Calculated properties

crystal, space group, case, theory, remark, apparent carrier density from the size of the mean Hall coefficient at 295 K [×10²² cm⁻³], Hall mobility at 295 K per nm of mean free path [cm²/(V s)]
anyuiite (AuPb2), -, at the r2SCAN equilibrium geometry, PBEsol + Boltzmann transport with a constant mean free path, the same calculation in r2SCAN missed its lab check, 7.98, 0.516
Lu2AlSi2, Immm, "r2SCAN structure, axes a < b < c", LAK + Boltzmann transport with a constant mean free path, the same calculation in r2SCAN missed its lab check; so anisotropic that a polycrystal's value can lie far from the mean, 1.44, 2.89